compound, space group, case, theory, remark, result, observed
chromium(III) chloride, -, "Cr-site Mg in a sheet, substitution level 1/8", PBE, -, WF 6.85 eV, -
cesium hexachloropalladate(IV), Fm-3m, -, PET-MAD-S 1.6 (machine-learned potential), -, mean atomic volume 30.5 Å^3/atom, -
zinc-blende indium phosphide, -, "P-site Sb, substitution level 1/16", PBE, -, substitutional energy 0.54 eV, -
FeAlF5, Immm, -, vdW-DF-C09, -, maximum local spin moment 3.663 Bohr magnetons, -
Nowotny–Juza LiCdAs(110) surface, -, thickness t = 8.9 Å, PBEsol+D3(BJ), -, valence band maximum below the vacuum level 4.25 eV, -
Rb3As5O9, P31m, "neutral O vacancy (2-fold site), 34-atom host supercell, chemical potentials taken from the elemental phases", PBEsol, -, formation energy 3.49 eV, -
TiSi2-type titanium digermanide, -, -, optB88-vdW, -, mean density of states in a window of roughly ±0.2 eV centred on E_F 0.356 states/eV per atom, -
MoGeSi(110) surface, I4mm, thickness t = 9.2 Å, PBEsol, -, average nearest-neighbor distance 2.552 Å; film thickness (nucleus to nucleus) 7.084 Å; min. internuclear distance 2.500 Å, -
Sn2GeSi(110) surface, C2/m, H-capped slab of thickness 18.3 Å, PET-OMAD-S (machine-learned potential), -, E_surf with the bulk solid and H2 molecules as reference states 0.445 J m⁻², -
SnPtS4, P3m1, "S-site N (site 2 of 4), x_N = 25%", LDA, -, calculated energy gap between occupied and unoccupied states 0.000 eV, -
rock-salt titanium nitride, -, -, PBE, -, mean density of states in a window of roughly ±0.2 eV centred on E_F 0.407 states/eV per atom; avg. Fermi velocity v_F 7.249 10⁵ m/s, -
Cd5STe4(11-20) surface, R3m, thickness t = 9.0 Å, PBEsol, -, valence band maximum below the vacuum level 5.39 eV, -
palladium(001) surface, Fm-3m, thickness t = 9.8 Å, PBE, -, calculated E_gap 0.00 eV, "bulk Pd (Fm-3m): band gap 0 eV (a metal, no gap)"
CoCu(10-10) surface, P-3m1, thickness t = 4.3 Å, PBEsol, -, mean density of states in a window of roughly ±0.2 eV centred on E_F 0.890 states/eV per atom; spin polarization ratio near the Fermi energy -63.24 %; maximum local spin moment 1.721 Bohr magnetons, -
GaAlP2, -, "(11-20) film, about 8 Å thick ({110} on the underlying cubic axes)", PBE, -, valence band maximum below the vacuum level 5.57 eV, -
Mg2Zr3O8, P63mc, "Zr-site Bi, substitution level 1/6", r2SCAN, doubtful, net spin magnetization integrated over the cell 0.123 Bohr magnetons; maximum local spin moment 0.026 Bohr magnetons, -
TiZrCN, P4mm, "V substituting for Zr (next to 5 C and 1 N), 25% V", r2SCAN, -, a 3.124 Å; c lattice constant 8.912 Å; average bond length at the dopant site (6 nearest neighbors) 2.246 Å; volume change per atom -4.184 %, -
NiFe, -, "(001)-cut slab, ~9 Å thick ({110} of the parent cubic lattice)", r2SCAN, -, net magnetization 1.86 μB/atom, -
Al5P2As3(100) surface, I-4m2, thickness t = 5.9 Å, PET-MAD-S 1.6+D3(BJ) (machine-learned potential), -, surface formation energy 1.09 J m⁻², -
NaTl-type LiZn, Fd-3m, "(111) surface, 3.5 Å film", r2SCAN, doubtful: it includes the strain energy of another functional's geometry, surface formation energy 0.57 J m⁻², -
boron nitride, P-6m2, "freestanding sheet, 3-layer-thick film", GLLB-SC, -, harmonic mean of the directional hole effective masses 1.627 mₑ, -
InGaS2, Pmn21, "neutral In vacancy, 32-atom cell, from the pure elements", PBEsol, -, formation energy 3.19 eV, -
CoFe, -, "(010) film, about 10 Å thick ({110} on the underlying cubic axes), with Mn for the outermost Fe", PW91, -, net magnetization 2.24 μB/atom, -
Cd2AsPSe6, R3, "freestanding sheet, 4-layer-thick film", LDA, doubtful, valence band maximum below the vacuum level 6.05 eV, -